Rb2CuClF3 (Aea2) | r²SCAN+U | per-atom electron population of the occupied F(2p) states: 5.8 | occupied F 2p band center relative to the valence band maximum: -2.07 eV
Al2 Ge1 La6 S14 (P3) | DFT (r2SCAN) | per-atom electron population of the occupied Ge(4p) states: 2.2 | per-atom electron population of the occupied S(3p) states: 4.7 | occupied S 3p band center relative to the valence band maximum: -2.00 eV
C$_{10}$H$_{16}$N$_4$O$_8$P$_2$ (P$\bar{1}$) | r²SCAN+rVV10 | per-atom electron population of the occupied C(2p) states: 2.6 | occupied C 2p band center relative to the valence band maximum: -5.59 eV | per-atom electron population of the occupied H(1s) states: 0.5 | occupied H 1s band center relative to the valence band maximum: -7.51 eV | per-atom electron population of the occupied P(3p) states: 1.1 | occupied P 3p band center relative to the valence band maximum: -6.51 eV
Y6Si2SeS3 (C2/m) | DFT (r2SCAN) | per-atom electron population of the occupied Y(4d) states: 2.0 | per-atom electron population of the occupied Si(3p) states: 3.2 | band center ε_3p − E$_F$ of occupied Si states: -1.86 eV | per-atom electron population of the occupied Se(4p) states: 4.6 | band center ε_4p − E$_F$ of occupied Se states: -4.76 eV | per-atom electron population of the occupied S(3p) states: 4.7
Co2 Cr1 Ni1 (R$\bar{3}$m) | DFT (r2SCAN) | per-atom electron population of the occupied Cr(3d) states: 5.0 | band center ε_3d − E$_F$ of occupied Cr states: -2.76 eV | per-atom electron population of the occupied Co(3d) states: 7.8 | band center ε_3d − E$_F$ of occupied Co states: -2.80 eV | per-atom electron population of the occupied Ni(3d) states: 8.8 | band center ε_3d − E$_F$ of occupied Ni states: -2.26 eV
Cu1 K1 O6 P2 (C2/c) | DFT (r2SCAN) | per-atom electron population of the occupied K(3p) states: 6.0 | occupied K 3p band center relative to the valence band maximum: -12.68 eV | per-atom electron population of the occupied Cu(3d) states: 9.7 | occupied Cu 3d band center relative to the valence band maximum: -0.35 eV | per-atom electron population of the occupied P(3p) states: 1.0 | occupied P 3p band center relative to the valence band maximum: -7.19 eV
Cu1 Gd1 O1 Se1 (P4/nmm) | DFT (r2SCAN) | per-atom electron population of the occupied Gd(5d) states: 1.3 | occupied Gd 5d band center relative to the valence band maximum: -4.36 eV | per-atom electron population of the occupied Gd(4f) states: 7.1 | occupied Gd 4f band center relative to the valence band maximum: -4.70 eV | per-atom electron population of the occupied Cu(3d) states: 9.8 | occupied Cu 3d band center relative to the valence band maximum: -2.12 eV
CeVO4 (I41/amd) | r²SCAN+U | per-atom electron population of the occupied O(2p) states: 4.7 | occupied O 2p band center relative to the valence band maximum: -4.67 eV
Cd1 Cl4 Cs1 Rb1 (I4mm) | r²SCAN+rVV10 | per-atom electron population of the occupied Cs(5p) states: 6.0 | occupied Cs 5p band center relative to the valence band maximum: -5.98 eV | per-atom electron population of the occupied Rb(4p) states: 6.0 | occupied Rb 4p band center relative to the valence band maximum: -8.76 eV | per-atom electron population of the occupied Cd(4d) states: 10 | occupied Cd 4d band center relative to the valence band maximum: -6.52 eV
Au1 Pd1 Se2 (R$\bar{3}$m) | DFT (r2SCAN) | per-atom electron population of the occupied Pd(4d) states: 8.8 | band center ε_4d − E$_F$ of occupied Pd states: -3.78 eV | per-atom electron population of the occupied Au(5d) states: 9.6 | band center ε_5d − E$_F$ of occupied Au states: -3.48 eV | per-atom electron population of the occupied Se(4p) states: 4.4 | band center ε_4p − E$_F$ of occupied Se states: -3.91 eV
BaIrSn2 (Cmcm) | DFT (r2SCAN) | per-atom electron population of the occupied Sn(5p) states: 2.9 | band center ε_5p − E$_F$ of occupied Sn states: -2.90 eV
Ag1 Ge2 Pd7 (I4/mmm) | DFT (r2SCAN) | per-atom electron population of the occupied Ge(4p) states: 2.6 | band center ε_4p − E$_F$ of occupied Ge states: -4.38 eV
Hf1 Mg1 O4 Zn1 (Imma) | DFT (r2SCAN) | per-atom electron population of the occupied Zn(3d) states: 9.9 | occupied Zn 3d band center relative to the valence band maximum: -4.12 eV | per-atom electron population of the occupied Hf(5d) states: 1.8 | occupied Hf 5d band center relative to the valence band maximum: -3.29 eV | per-atom electron population of the occupied O(2p) states: 5.2 | occupied O 2p band center relative to the valence band maximum: -2.14 eV
Ag3 In1 Te4 Zr1 (P$\bar{4}$3m) | r²SCAN+rVV10 | per-atom electron population of the occupied Ag(4d) states: 9.9 | occupied Ag 4d band center relative to the valence band maximum: -3.89 eV | per-atom electron population of the occupied In(5s) states: 1.8 | occupied In 5s band center relative to the valence band maximum: -3.16 eV | per-atom electron population of the occupied In(5p) states: 1.2 | per-atom electron population of the occupied Zr(4d) states: 3.1
C14H17N5O (P-1) | r²SCAN+rVV10 | per-atom electron population of the occupied N(2p) states: 3.1 | occupied N 2p band center relative to the valence band maximum: -4.08 eV
Al1 Mg1 S4 Y1 (Imma) | DFT (r2SCAN) | per-atom electron population of the occupied Y(4d) states: 1.8 | per-atom electron population of the occupied Al(3p) states: 1.5 | per-atom electron population of the occupied S(3p) states: 5.0 | occupied S 3p band center relative to the valence band maximum: -1.91 eV
As12 Ce1 Ru4 (Im$\bar{3}$) | DFT (r2SCAN) | per-atom electron population of the occupied Ce(5d) states: 2.0 | per-atom electron population of the occupied Ce(4f) states: 1.2 | band center ε_4f − E$_F$ of occupied Ce states: -0.70 eV | per-atom electron population of the occupied Ru(4d) states: 7.4 | band center ε_4d − E$_F$ of occupied Ru states: -2.23 eV | per-atom electron population of the occupied As(4s) states: 1.6
La3RhSn (Amm2) | DFT (r2SCAN) | per-atom electron population of the occupied Sn(5s) states: 1.4 | band center ε_5s − E$_F$ of occupied Sn states: -6.99 eV | per-atom electron population of the occupied Sn(5p) states: 3.0 | band center ε_5p − E$_F$ of occupied Sn states: -1.62 eV
C$_4$H$_{10}$NO$_5$P (P$\bar{1}$) | r²SCAN+rVV10 | per-atom electron population of the occupied O(2p) states: 4.7 | occupied O 2p band center relative to the valence band maximum: -2.86 eV | per-atom electron population of the occupied N(2p) states: 4.1 | occupied N 2p band center relative to the valence band maximum: -4.40 eV
Au4 Ca3 Ge4 (Immm) | DFT (r2SCAN) | per-atom electron population of the occupied Au(5d) states: 9.7 | band center ε_5d − E$_F$ of occupied Au states: -5.08 eV | per-atom electron population of the occupied Ge(4s) states: 1.6 | band center ε_4s − E$_F$ of occupied Ge states: -8.75 eV | per-atom electron population of the occupied Ge(4p) states: 3.5 | band center ε_4p − E$_F$ of occupied Ge states: -2.99 eV
Al2 Ge1 Pt1 Sr1 (I4mm) | DFT (r2SCAN) | per-atom electron population of the occupied Ge(4p) states: 3.4 | band center ε_4p − E$_F$ of occupied Ge states: -2.77 eV
Hg1 I8 Mg4 (C2/m) | r²SCAN+rVV10 | per-atom electron population of the occupied Hg(5d) states: 10 | occupied Hg 5d band center relative to the valence band maximum: -3.97 eV | per-atom electron population of the occupied I(5p) states: 5.6 | occupied I 5p band center relative to the valence band maximum: -1.96 eV
In1 Ir1 Zr6 (R$\bar{3}$) | DFT (r2SCAN) | per-atom electron population of the occupied Zr(4d) states: 3.1 | band center ε_4d − E$_F$ of occupied Zr states: -1.62 eV | per-atom electron population of the occupied Ir(5d) states: 7.9 | band center ε_5d − E$_F$ of occupied Ir states: -3.20 eV | per-atom electron population of the occupied In(5s) states: 1.1 | band center ε_5s − E$_F$ of occupied In states: -6.25 eV
La2 P4 Pd3 Pt1 (P$\bar{4}$m2) | DFT (r2SCAN) | per-atom electron population of the occupied Pt(5d) states: 8.9 | band center ε_5d − E$_F$ of occupied Pt states: -3.77 eV | per-atom electron population of the occupied P(3p) states: 3.6 | band center ε_3p − E$_F$ of occupied P states: -4.22 eV
Al8 Au4 Ca1 Si1 (P4mm) | DFT (r2SCAN) | per-atom electron population of the occupied Au(5d) states: 9.5 | band center ε_5d − E$_F$ of occupied Au states: -6.24 eV | per-atom electron population of the occupied Al(3p) states: 2.2 | band center ε_3p − E$_F$ of occupied Al states: -3.91 eV | per-atom electron population of the occupied Si(3p) states: 3.4 | band center ε_3p − E$_F$ of occupied Si states: -3.42 eV
C$_{12}$H$_{12}$CoN$_{10}$O$_2$ (Aea2) | r²SCAN+rVV10 | per-atom electron population of the occupied N(2p) states: 3.2 | occupied N 2p band center relative to the valence band maximum: -4.67 eV | per-atom electron population of the occupied H(1s) states: 0.6 | occupied H 1s band center relative to the valence band maximum: -7.05 eV
Al3 Cu1 Ga2 Y3 (P$\bar{6}$2m) | DFT (r2SCAN) | per-atom electron population of the occupied Y(4d) states: 2.2 | band center ε_4d − E$_F$ of occupied Y states: -2.27 eV | per-atom electron population of the occupied Cu(3d) states: 9.7 | band center ε_3d − E$_F$ of occupied Cu states: -3.82 eV | per-atom electron population of the occupied Ga(4s) states: 1.1 | band center ε_4s − E$_F$ of occupied Ga states: -6.74 eV
Cr3 Hf2 Si4 (P2$_1$/c) | DFT (r2SCAN) | per-atom electron population of the occupied Hf(5d) states: 3.3 | band center ε_5d − E$_F$ of occupied Hf states: -3.10 eV | per-atom electron population of the occupied Cr(3d) states: 5.3 | band center ε_3d − E$_F$ of occupied Cr states: -2.14 eV | per-atom electron population of the occupied Si(3p) states: 2.9 | band center ε_3p − E$_F$ of occupied Si states: -4.02 eV
Au3 Ga4 Ni1 Y2 (P$\bar{4}$m2) | DFT (r2SCAN) | per-atom electron population of the occupied Y(4d) states: 2.0 | band center ε_4d − E$_F$ of occupied Y states: -2.50 eV | per-atom electron population of the occupied Ni(3d) states: 8.9 | band center ε_3d − E$_F$ of occupied Ni states: -1.62 eV | per-atom electron population of the occupied Au(5d) states: 9.5 | band center ε_5d − E$_F$ of occupied Au states: -5.55 eV
In2 Sc1 Sn1 (P4/mmm) | DFT (r2SCAN) | per-atom electron population of the occupied Sc(3d) states: 2.0 | band center ε_3d − E$_F$ of occupied Sc states: -1.96 eV | per-atom electron population of the occupied In(5s) states: 1.2 | band center ε_5s − E$_F$ of occupied In states: -5.60 eV | per-atom electron population of the occupied In(5p) states: 2.1 | band center ε_5p − E$_F$ of occupied In states: -3.76 eV
Cl14 Fe1 Na1 (P1) | r²SCAN+rVV10 | per-atom electron population of the occupied Fe(3d) states: 6.0 | occupied Fe 3d band center relative to the valence band maximum: -3.99 eV | per-atom electron population of the occupied Cl(3p) states: 5.1 | occupied Cl 3p band center relative to the valence band maximum: -2.24 eV
Sr2Pd2In3 (C2/m) | DFT (r2SCAN) | per-atom electron population of the occupied Pd(4d) states: 9.4 | band center ε_4d − E$_F$ of occupied Pd states: -3.06 eV | per-atom electron population of the occupied In(5s) states: 1.3 | band center ε_5s − E$_F$ of occupied In states: -5.59 eV | per-atom electron population of the occupied In(5p) states: 2.4 | band center ε_5p − E$_F$ of occupied In states: -2.42 eV